{"formula": "cubic CoSi2", "sg": "Fm-3m, #225", "case": "iridium diffusion by exchange with a vacancy, Co-site substitutional–vacancy pair, vacancy also on the Co site", "xc": "PBEsol on r2SCAN geometries", "remark": "not checked against measurements; an upper bound; activation energies built on it missed their lab check", "E_m (3D) [eV]": 2.40, "highest saddle-point energy for solute jumps, relative to the most stable solute–vacancy pair [eV]": 1.78}
{"formula": "orthorhombic IrSi", "sg": "Pnma, #62", "case": "diffusion of interstitial rhenium, cell setting with b < a < c", "xc": "PBEsol on r2SCAN geometries", "remark": "not checked against measurements", "E_m along [010] [eV]": 1.91, "E_m (3D) [eV]": 2.42, "highest saddle-point energy along the Re diffusion path relative to bulk Re [eV]": 5.15}
{"formula": "θ-TaN", "case": "migration of the S_N–V_N pair, path: the lowest for long-range travel within one plane", "xc": "GGA-PBEsol", "remark": "not checked against measurements", "migration energy barrier [eV]": 4.52}
{"formula": "diffusion of the pair of substitutional Sb and a vacancy on Si sites in bulk tetragonal MoSi2", "xc": "GGA-PBEsol", "remark": "the same calculation in r2SCAN missed its lab check", "activation energy for migration [eV]": 0.97}
{"formula": "tetragonal Ta4N5", "sg": "I4/m, #87", "case": "diffusion of interstitial gold", "xc": "optB86b-vdW on r2SCAN geometries", "remark": "not checked against measurements; a lower, disordered structure isn't counted", "E_m along [001] [eV]": 4.16, "E_m (3D), upper bound [eV]": 4.61, "highest saddle-point energy along the Au diffusion path relative to bulk Au [eV]": 10.02}
{"formula": "orthorhombic Ni2Si", "sg": "Pnma, #62", "case": "diffusion of interstitial rhenium, cell setting with b < a < c", "xc": "RPBE on r2SCAN geometries", "remark": "not checked against measurements; the whole cell distorts, so it may depend on the cell's size", "E_m along [010] [eV]": 1.83, "E_m (3D) [eV]": 1.89, "highest saddle-point energy along the Re diffusion path relative to bulk Re [eV]": 5.44}
{"formula": "zinc-blende AlAs", "sg": "F-43m", "case": "Ge migration by the interstitial mechanism, path: the lowest for long-range travel, charge +2", "xc": "HSE06 hybrid DFT", "remark": "not checked against measurements", "migration energy barrier [eV]": 1.66, "migration volume (positive if pressure raises the barrier) [Å³]": 7.6, "strain derivative of the migration barrier for biaxial strain in the (001) plane (tensile positive) [meV/%]": -38, "lowest (signed) strain coefficient of the migration energy among orientations, under uniaxial tension along [110] [meV/%]": -55, "(∂E_m/∂ε)_max over orientations, uniaxial stress along [110], tension positive [meV/%]": 18}
{"formula": "the Si vacancy on Si-terminated ThSi2-type LaSi2(101)", "case": "top atoms shifted to the lowest form found in the cut's own cell", "xc": "r2SCAN meta-GGA", "remark": "this method missed its lab check on pure metals' adatoms; this form of the face wouldn't be stable in equilibrium", "E_m (∥ [010]) [eV]": 0.64}
{"formula": "Ti2AlN", "sg": "P63/mmc", "case": "La migration by the vacancy mechanism, on Al's site, paired with a vacancy of Al", "xc": "PBEsol on r2SCAN geometries", "remark": "not checked against measurements; activation energies built on it missed their lab check", "migration barrier within the (001) plane [eV]": 1.17, "highest saddle-point energy for solute jumps, relative to the most stable solute–vacancy pair [eV]": 1.17}
{"formula": "tetragonal NbAl3", "sg": "I4/mmm, #139", "case": "tin diffusion by exchange with a vacancy, Al-site substitutional–vacancy pair, vacancy also on the Al site", "xc": "optB86b-vdW on r2SCAN geometries", "remark": "not checked against measurements; activation energies built on it missed their lab check", "migration barrier within the (001) plane [eV]": 0.92, "E_m (3D), upper bound [eV]": 1.58, "highest saddle-point energy for solute jumps, relative to the most stable solute–vacancy pair [eV]": 0.82}
{"formula": "hexagonal Ta2AlC", "sg": "P6_3/mmc, #194", "case": "tin diffusion by exchange with a vacancy, Al-site substitutional–vacancy pair, vacancy also on the Al site", "xc": "optB86b-vdW on r2SCAN geometries", "remark": "not checked against measurements; activation energies built on it missed their lab check", "migration barrier within the (001) plane [eV]": 0.64, "highest saddle-point energy for solute jumps, relative to the most stable solute–vacancy pair [eV]": 0.56}
{"formula": "diffusion of the pair of substitutional S and a vacancy on Si sites along the coincidence interface of tetragonal MoSi2(110) with bcc Ta(110)", "case": "CSL-type match of 3:7 surface cells, in-plane rotation 24.7°, Ta strain 1.4% and -3.1%", "xc": "r2SCAN meta-GGA", "remark": "this method missed its lab check; an idealized interface", "activation energy for migration along [-111] [eV]": 2.03, "E_m (in-plane, ⊥ [-111]) [eV]": 2.03, "migration barrier along the easiest direction, referenced to bulk [eV]": 0.88, "migration barrier in the easiest direction minus the bulk's, plus the segregation energy [eV]": -0.60}
{"formula": "GaAs", "case": "diffusion of interstitial platinum, path: the lowest for long-range travel, charge 0", "xc": "HSE06 hybrid DFT", "migration energy barrier [eV]": 0.54}
{"formula": "V2AlC", "sg": "P63/mmc", "case": "Y migration by the vacancy mechanism, on Al's site, paired with a vacancy of Al", "xc": "RPBE on r2SCAN geometries", "remark": "not checked against measurements; an upper bound; activation energies built on it missed their lab check", "migration barrier within the (001) plane [eV]": 0.70, "highest saddle-point energy for solute jumps, relative to the most stable solute–vacancy pair [eV]": 0.20}
{"formula": "trigonal Ni2Al3", "sg": "P-3m1, #164", "case": "magnesium diffusion by exchange with a vacancy, Al-site substitutional–vacancy pair, vacancy also on the Al site", "xc": "optB86b-vdW on r2SCAN geometries", "remark": "not checked against measurements; an upper bound; activation energies built on it missed their lab check", "migration barrier within the (001) plane [eV]": 0.89, "E_m (3D), upper bound [eV]": 1.23, "highest saddle-point energy for solute jumps, relative to the most stable solute–vacancy pair [eV]": 0.28}
{"formula": "diffusion of the pair of substitutional W and a vacancy on Si sites along the Σ5 (310)[001] symmetric tilt grain boundary in fluorite NiSi2", "xc": "r2SCAN meta-GGA", "remark": "not checked against measurements; the defect's lowest form includes an antisite, and might come apart; a lower path may exist", "activation energy for migration along [001] [eV]": 2.14, "activation energy for migration along [1-30] [eV]": 2.59, "migration barrier along the easiest direction, referenced to bulk [eV]": -0.34, "migration barrier in the easiest direction minus the bulk's, plus the segregation energy [eV]": -0.68}
{"formula": "cubic TiC", "sg": "Fm-3m, #225", "case": "diffusion of interstitial tin", "xc": "PBEsol on r2SCAN geometries", "remark": "not checked against measurements", "E_m (3D) [eV]": 5.14, "highest saddle-point energy along the Sn diffusion path relative to bulk Sn [eV]": 14.19, "true interstitial energy above the ground-state configuration on a host lattice site [eV]": 3.82, "migration barrier for purely interstitial diffusion, without occupying a host lattice site [eV]": 1.33}
{"formula": "cubic RuSi", "sg": "Pm-3m, #221", "case": "sodium diffusion by exchange with a vacancy, Ru-site substitutional–vacancy pair, vacancy also on the Ru site", "xc": "r2SCAN meta-GGA", "remark": "not checked against measurements; an upper bound; sensitive to the numerical settings; activation energies built on it missed their lab check", "E_m (3D) [eV]": 3.82, "highest saddle-point energy for solute jumps, relative to the most stable solute–vacancy pair [eV]": 1.31}
{"formula": "orthorhombic RhSi", "sg": "Pnma, #62", "case": "nickel diffusion by exchange with a vacancy, substitutional on the Si site, paired with a Si vacancy, b < a < c setting", "xc": "RPBE on r2SCAN geometries", "remark": "not checked against measurements; activation energies built on it missed their lab check", "E_m along [010] [eV]": 0.39, "E_m (3D), upper bound [eV]": 1.55, "highest saddle-point energy for solute jumps, relative to the most stable solute–vacancy pair [eV]": 0.16}
{"formula": "tetragonal Ru2Al3", "sg": "I4/mmm, #139", "case": "beryllium diffusion by exchange with a vacancy, Ru-site substitutional–vacancy pair, vacancy also on the Ru site", "xc": "RPBE on r2SCAN geometries", "remark": "not checked against measurements; activation energies built on it missed their lab check", "migration barrier within the (001) plane [eV]": 2.89, "E_m (3D), upper bound [eV]": 5.06, "highest saddle-point energy for solute jumps, relative to the most stable solute–vacancy pair [eV]": 2.89}
{"formula": "cubic ZrN", "sg": "Fm-3m, #225", "case": "rhodium diffusion by exchange with a vacancy, Zr-site substitutional–vacancy pair, vacancy also on the Zr site", "xc": "r2SCAN meta-GGA", "remark": "not checked against measurements; activation energies built on it missed their lab check", "E_m (3D) [eV]": 2.54, "highest saddle-point energy for solute jumps, relative to the most stable solute–vacancy pair [eV]": 2.54}
{"formula": "diffusion of the pair of substitutional Ta and a vacancy on Al sites along the Σ3 (112)[1-10] symmetric tilt grain boundary in L12 Al3Sc", "xc": "GGA-PBEsol", "remark": "not checked against measurements", "activation energy for migration along [1-10] [eV]": 2.51, "activation energy for migration along [11-1] [eV]": 2.51, "migration barrier along the easiest direction, referenced to bulk [eV]": 1.01, "migration barrier in the easiest direction minus the bulk's, plus the segregation energy [eV]": -0.47}
{"formula": "hexagonal Os", "sg": "P6_3/mmc, #194", "case": "zinc diffusion by exchange with a vacancy, Os-site substitutional–vacancy pair, vacancy also on the Os site", "xc": "optB86b-vdW on r2SCAN geometries", "remark": "not checked against measurements", "migration barrier within the (001) plane [eV]": 2.91, "E_m (3D), upper bound [eV]": 2.97, "highest saddle-point energy for solute jumps, relative to the most stable solute–vacancy pair [eV]": 0.92, "solute–vacancy binding energy (positive = attractive) [eV]": 0.41}
{"formula": "cubic RhAl", "sg": "Pm-3m, #221", "case": "gold diffusion by exchange with a vacancy, Rh-site substitutional–vacancy pair, vacancy also on the Rh site", "xc": "optB86b-vdW on r2SCAN geometries", "remark": "not checked against measurements; an upper bound; activation energies built on it missed their lab check", "E_m (3D) [eV]": 3.38, "highest saddle-point energy for solute jumps, relative to the most stable solute–vacancy pair [eV]": 2.25}
{"formula": "tetragonal Nb4N3", "sg": "I4/mmm, #139", "case": "diffusion of interstitial osmium", "xc": "PBEsol on r2SCAN geometries", "remark": "not checked against measurements", "migration barrier within the (001) plane [eV]": 2.91, "E_m (3D), upper bound [eV]": 3.77, "highest saddle-point energy along the Os diffusion path relative to bulk Os [eV]": 9.27}
{"formula": "hexagonal WC", "sg": "P-6m2, #187", "case": "gold diffusion by exchange with a vacancy, W-site substitutional–vacancy pair, vacancy also on the W site", "xc": "optB86b-vdW on r2SCAN geometries", "remark": "not checked against measurements; activation energies built on it missed their lab check", "migration barrier within the (001) plane [eV]": 4.15, "E_m (3D), upper bound [eV]": 4.67, "highest saddle-point energy for solute jumps, relative to the most stable solute–vacancy pair [eV]": 3.09}
{"formula": "hexagonal TaSi2", "sg": "P6_222, #180", "case": "hafnium diffusion by exchange with a vacancy, Ta-site substitutional–vacancy pair, vacancy also on the Ta site", "xc": "optB86b-vdW on r2SCAN geometries", "remark": "not checked against measurements; an upper bound; activation energies built on it missed their lab check", "E_m along [001] [eV]": 5.51, "E_m (3D), upper bound [eV]": 5.52, "highest saddle-point energy for solute jumps, relative to the most stable solute–vacancy pair [eV]": 4.76}
{"formula": "diffusion of the interstitial O in bulk MnP-type NiSi", "xc": "r2SCAN meta-GGA", "remark": "not checked against measurements; some host atoms leave their sites in the lowest form", "activation energy for migration [eV]": 0.56}
{"formula": "tetragonal IrO2", "sg": "P4_2/mnm, #136", "case": "vanadium diffusion by exchange with a vacancy, Ir-site substitutional–vacancy pair, vacancy also on the Ir site", "xc": "r2SCAN meta-GGA", "remark": "not checked against measurements; activation energies built on it missed their lab check", "E_m (3D) [eV]": 5.21, "highest saddle-point energy for solute jumps, relative to the most stable solute–vacancy pair [eV]": 3.73}
{"formula": "cubic RuAl", "sg": "Pm-3m, #221", "case": "indium diffusion by exchange with a vacancy, Ru-site substitutional–vacancy pair, vacancy also on the Ru site", "xc": "RPBE on r2SCAN geometries", "remark": "not checked against measurements; an upper bound; activation energies built on it missed their lab check", "E_m (3D) [eV]": 2.25, "highest saddle-point energy for solute jumps, relative to the most stable solute–vacancy pair [eV]": 1.77}
{"formula": "diffusion of the interstitial H along the coincidence interface of NiAl(110) with Ta-terminated WC-type TaN(0001)", "case": "domain-matched at 13:20 surface unit cells, 16.1° twist, TaN carrying strains of 1.5% and -0.6%", "xc": "r2SCAN meta-GGA", "remark": "this method missed its lab check; an idealized interface", "activation energy for migration along [001] [eV]": 0.64, "activation energy for migration along [1-10] [eV]": 0.64, "migration barrier along the easiest direction, referenced to bulk [eV]": 0.09, "migration barrier in the easiest direction minus the bulk's, plus the segregation energy [eV]": -0.80}
{"formula": "hexagonal TaB2", "sg": "P6/mmm, #191", "case": "diffusion of interstitial rhenium", "xc": "PBEsol on r2SCAN geometries", "remark": "not checked against measurements", "migration barrier within the (001) plane [eV]": 3.45, "E_m (3D), upper bound [eV]": 4.20, "highest saddle-point energy along the Re diffusion path relative to bulk Re [eV]": 12.08, "true interstitial energy above the ground-state configuration on a host lattice site [eV]": 2.40, "migration barrier for purely interstitial diffusion, without occupying a host lattice site [eV]": 1.38}